Simulation summary

| Crystal | Symmetry | Theory | E$_{mix}$ (ref. Ge$_2$N$_2$O and Si$_2$N$_2$O, both Cmc21) [meV per atom] |
|---|---|---|---|
| SiGeN$_2$O | Cc | DFT (PBE) | 2.185 |